Simulation summary

Formula; Symmetry; System; Method; Remark; Result; measured
rhombohedral BiInSe2; R3m, no. 160; +1.5% uniaxial strain along [1-100]; hybrid DFT (HSE06); -; "calculated minimum direct band gap 0.605 eV; hole effective mass (harmonic mean over directions) 0.244 mₑ"; -
orthorhombic ordered InP0.4Sb0.6; Immm, no. 71; +2.25% shear strain between [100] and [001]; DFT (PBEsol); -; calculated bandgap 0.00 eV; -
La2SnCl2; R-3m; -; optPBE-vdW; -; B_0 23 GPa; -
ScInGaAlAs4; Pm; -; AM05; -; electron effective mass 0.09 mₑ; -
orthorhombic Cr3Rh13; Amm2, no. 38; at 8 GPa; DFT (PBEsol); doubtful; mean atomic volume 12.8 Å³ per atom; -
Ba2Li6In; P-3m1; -1.5% uniaxial strain along [0001]; hybrid DFT (HSE06); -; mean atomic volume 29.2 Å³ per atom; -
Fe2BiNbO6; R3; -; PBEsol+U+SOC; -; electron effective mass 1.45 mₑ; -
tetragonal Br2I4K2Zr; I4/m, no. 87; -; DFT (r2SCAN); -; calculated minimum direct band gap 2.368 eV; -
TaTi2Se4Te2; P3m1; on the lattice of TaMo2Se4Te2; rev-vdW-DF2; -; calculated bandgap 0.00 eV; -
CsNa2Sb; R3m; -; hybrid DFT (HSE06); -; mean atomic volume 43.1 Å³ per atom; -
tetragonal Al3Ru2; I4/mmm, no. 139; -0.75% uniaxial strain along [100]; DFT (r2SCAN); -; "strain energy per atom 0.744 meV/atom; axial stress under uniaxial loading (tensile positive) -2.269 GPa"; -
Ba2Si3O8; P21; +0.75% biaxial strain in the (001) plane; PET-OMAD-S (machine-learned potential); -; "strain energy per atom 0.525 meV/atom; half-trace of the in-plane stress tensor (compression negative) 0.710 GPa"; -
trigonal Br4Cl2Ge3; P-3m1, no. 164; +2.4% biaxial strain in the (0001) plane; B3PW91; -; calculated minimum direct band gap 3.532 eV; -
tetragonal CoPt2W; I4/mmm, no. 139; spins ferromagnetic; DFT (PBEsol); -; E_f -0.20 eV atom⁻¹; -
Pd2CuSn; P4/mmm; at 4 GPa; optB88-vdW; -; "DOS within ~0.2 eV of E_F 0.414 states/eV per atom; average electron speed at the Fermi level 6.723 10⁵ m/s"; -
monoclinic Cl6InY; C2/c, no. 15; -; HSE06+D3(BJ); -; calculated minimum direct band gap 5.012 eV; -
orthorhombic Pb3STe2; Immm, no. 71; -; mTASK; doubtful; electron effective mass 0.19 mₑ; -
triclinic C3H6N8; P-1, no. 2; at 1 GPa; rVV10; doubtful; hole effective mass (harmonic mean over directions) 2.695 mₑ; -
orthorhombic Ag2GeHgO4; Fmm2, no. 42; -; hybrid DFT (HSE06); -; calculated bandgap 0.87 eV; -
Ta4Os2NiPdSn4; I-4; -; DFT (r2SCAN); -; electron effective mass 0.67 mₑ; -
tetragonal CuRuZn2; P4/mmm, no. 123; -; TPSS; -; "DOS within ~0.2 eV of E_F 0.386 states/eV per atom; average electron speed at the Fermi level 4.616 10⁵ m/s"; -
NiTe2; Cmcm; -; DFT (LDA); doubtful: it includes the strain energy of another functional's geometry; E_f -0.15 eV atom⁻¹; NiTe2 (P-3m1): formation enthalpy -0.304 eV/atom (298 K)
trigonal ordered Hf0.25Zr0.75P; P3m1, no. 156; -; DFT (r2SCAN); -; mean atomic volume 18.5 Å³ per atom; -
BaNdV2O5; P4/mmm; -; PBEsol+SOC; -; "largest local magnetic moment (spin contribution) 2.897 μB; maximum on-site orbital magnetic moment (absolute value) 1.792 μB"; -